Simulation summary

non-crystalline In-Zn oxide of metal composition In:Zn = 1:2, O atom (bonded to 4 Zn; 2.64 Å from the defect) at an O vacancy with one H 2.5 Å away (charge -1; as H on metal; the missing O was bonded to 1 In and 3 Zn; the metals nearest to the vacant site are In at 1.6 Å, Zn at 1.8 Å, Zn at 1.8 Å, Zn at 2.1 Å and In at 3.4 Å)
functional: r²SCAN
remark: not checked against measurements; a learned potential made the glass; it may ionize in a larger cell; metals trap two of the electrons, and in HSE06 such forms are almost never as stable as charge +1; without the cell's charged background, about 0.2 eV higher per unit of positive charge; with the core hole its sign may differ
O 1s BE shift (initial state only) vs. mean O BE of the defect-free film: 0.19 eV
O 1s binding energy shift in the initial-state approximation, relative to the same atom without the defect: -0.29 eV

non-crystalline Ga-Zn oxide of metal composition Ga:Zn = 1:2, Ga atom (bonded to 5 O; to 6 O without the defect; 2.59 Å from the defect) at interstitial H (charge -1; as a hydroxyl; nearest metals Ga at 2.4 Å, Ga at 2.6 Å, Zn at 2.6 Å, Zn at 2.8 Å and Zn at 3.0 Å)
functional: LAK on r²SCAN geometries
remark: such values missed their lab check; a learned potential made the glass; metals trap two of the electrons, and in HSE06 such forms are almost never as stable as charge +1
nuclear quadrupole coupling constant C_Q of ⁷¹Ga: 12.4 MHz

hydroxylated (101) face of α-cristobalite SiO$_{2}$ with 4.9 OH nm⁻² present as single silanols, band of the O-H stretch of hydrogen-bonded OH bonded to Si (the higher in wavenumber of 2 such; one mode per cell) at the reacting site after the step O-SiMe3* + SiH2(NEt2)2 → O-SiH2(NEt2)* + SiMe3(NEt2) (earlier: SiMe3(NMe2) binds at O-H and loses NMe2 as HNMe2), computational cell 1.6 nm² in area
functional: rev-vdW-DF2
remark: the product may have lower forms
bond length averaged over the stretching bonds: 0.990 Å

gaseous SbMe2(OiPr), name: isopropoxodimethylantimony
functional: G0W0@ωB97X-D3(BJ)//ωB97X-D3(BJ)
remark: not checked against measurements
ionisation energy of occupied level 14, counted from the highest, degenerate levels grouped: 22.1 eV
ionisation energy of occupied level 15, counted from the highest, degenerate levels grouped: 22.7 eV
ionisation energy of occupied level 16, counted from the highest, degenerate levels grouped: 24.3 eV
ionisation energy of occupied level 17, counted from the highest, degenerate levels grouped: 29.9 eV

a bilayer of α-In2Se3-type Al2Se3 (fourfold side down) sliding from AbBcA BcCaB to AbBcA CaAbC stacking, sites lettered from the bottom, anions in capitals
functional: LDA
remark: not checked against measurements; rough, as the gap is nearly or fully closed; a change to the β form may be easier than sliding
sliding barrier (out of AbBcA BcCaB stacking): 15.82 meV per unit cell
sliding barrier per area (out of AbBcA BcCaB stacking): 1.326 meV/Å²
sliding barrier (out of AbBcA CaAbC stacking): 11.66 meV per unit cell

β-Si$_{3}$N$_{4}$(0001) surface with 6.0 NH$_{2}$/nm² and 6.0 NH/nm², reaction N-Zr(NH2)2(NMe2)* + NH3 → N-Zr(NH2)3* + HNMe2 (co-reactant's ligand exchange; following N-H* + Zr(NMe2)4 → N-Zr(NMe2)3* + HNMe2 and then N-Zr(NMe2)3* + NH3 → N-Zr(NH2)(NMe2)2* + HNMe2 and then N-Zr(NH2)(NMe2)2* + NH3 → N-Zr(NH2)2(NMe2)* + HNMe2; the grafted Zr is bonded to one N, one NH and one NH2 of the surface), simulation box cross-sectional area: 1.50 nm2
functional: RPBE//r²SCAN+rVV10
remark: not checked against measurements; includes a rearrangement of the surface
reactant adsorption energy (negative if bound): -0.41 eV

aluminum on the indium site with added fluorine near the interface of a-HfO$_{2}$ on a-In$_{2}$O$_{3}$, a-In$_{2}$O$_{3}$ side of interface 1, d = 0.3 Å
functional: r²SCAN
remark: one site in one model; its depth differs with its charge; not checked against measurements
E$_{b}$ (positive if bound) vs. interstitial F 5.8 Å into amorphous In$_{2}$O$_{3}$, E$_{F}$ at the valence band maximum of amorphous In$_{2}$O$_{3}$: -0.01 eV

aqueous conversion of [Sb(C10H13N2O8)] (roughly square pyramidal, singlet, ligand bound by 2 amine N and 3 carboxyl O, protonated at carboxyl O) to [Sb(C10H13N2O8)(H2O)] (pentagonal pyramidal, singlet, ligand bound by 2 amine N and 3 carboxyl O, protonated at carboxyl O), balanced by liquid water; ligand, in any protonation state: ethylenediaminetetraacetate
functional: ωB97M-V/SMD//B3LYP-D4 with no outer waters
remark: not checked against measurements
standard Gibbs energy change at 25 °C: 27.6 kJ mol⁻¹